Calculated properties

rhombohedral ordered InP0.5Sb0.5 (R3m)
functional: PBEsol
ΔHf: -0.09 eV atom⁻¹